| crystal | symmetry | system | functional | E_vac − E_CBM [eV] | measured |
|---|---|---|---|---|---|
| LaSO | Cmce | (110) slab, slab thickness = 8.0 Å | HSE06+D3(BJ) | 1.39 | - |
| orthorhombic tridymite (SiO₂) | C222₁ | (110) slab, slab thickness = 13.1 Å | HSE06@PBE | 4.20 | SiO2 (amorphous): electron affinity = 0.9 eV (298 K) |